Simulation summary

* (11-20)-oriented AlGaIrCa surface in R3m, 4.3 Å film: DFT (LDA) density of electronic states g(E) within roughly 0.2 eV on either side of the Fermi level 0.560 states/eV per atom
* (001)-oriented ordered Cd0.8Hg0.2O surface in I4/m, 7.1 Å film: N12 (remark: doubtful: the average over energy may be far from the value at the Fermi level itself, and can even change the other way) density of electronic states g(E) within roughly 0.2 eV on either side of the Fermi level 0.268 states/eV per atom
* Y3Cu4Zn2 in C2/m, (110) surface, 11.6 Å film: DFT-PBEsol density of electronic states g(E) within roughly 0.2 eV on either side of the Fermi level 0.725 states/eV per atom
* PuRh3 in Pm-3m: DFT (LDA) density of electronic states g(E) within roughly 0.2 eV on either side of the Fermi level 4.178 states/eV per atom, Fermi-surface average of vF 1.053 10⁵ m/s
* (100)-oriented In2Pd7Ba3 surface in C2/m, 4.7 Å film: DFT-r2SCAN density of electronic states g(E) within roughly 0.2 eV on either side of the Fermi level 0.440 states/eV per atom
* (10-10)-oriented Zn6CuZr2 surface in P-3m1, 9.3 Å film: DFT-r2SCAN density of electronic states g(E) within roughly 0.2 eV on either side of the Fermi level 0.581 states/eV per atom
* (100)-oriented ZnMgSrGe2 surface in I-4m2, 4.4 Å film: r2SCAN+SOC density of electronic states g(E) within roughly 0.2 eV on either side of the Fermi level 0.335 states/eV per atom
* SnGa2ZnSr in Imm2: DFT-PBEsol density of electronic states g(E) within roughly 0.2 eV on either side of the Fermi level 0.202 states/eV per atom, GH 22.07 GPa, VRH Young's modulus 58.22 GPa, Voigt-Reuss-Hill Poisson ratio ν_VRH 0.319, longitudinal sound velocity vl (polycrystalline) 3.672 km s⁻¹, speed of sound (shear waves, polycrystal) 1.894 km s⁻¹